{"formula": "H-terminated Si(100)-(2×1), one H per dimer atom", "case": "etch step H2O2(g) → H2O (near the surface, with no covalent bond to it) + O (on its neighbour Si and a further Si), with the surface's Si-Si parted (the first reaction of H2O2 near the Si-Si back bond of (*Si)2(*SiH)SiH), 1.18 nm² cell", "xc": "RPBE//r2SCAN+rVV10", "remark": "r2SCAN+rVV10 missed its lab check on barriers; another bond may react more easily", "activation barrier (from the adsorbed state) [eV]": 0.81, "transition-state energy (relative to the separated reactants) [eV]": 0.95, "reverse barrier [eV]": 4.93, "overall barrier (largest rise from any state to a later one) [eV]": 0.95}
{"formula": "methylated a-SiO2 (SiOCH model) with 2.8 Si-CH3 and 1.4 OH per nm²", "case": "reaction O-H* + HfCp2Me2 → O-Hf(C5H5)Me2* + CpH (HfCp2Me2 = bis(cyclopentadienyl)dimethylhafnium), 1.45 nm² cell", "xc": "r2SCAN+rVV10", "remark": "this method missed its lab check on barriers; one patch of a glass that a learned potential made; the slab may have a lower form", "activation barrier (from the adsorbed state) [eV]": 1.16, "transition-state energy (relative to the separated reactants) [eV]": 0.41}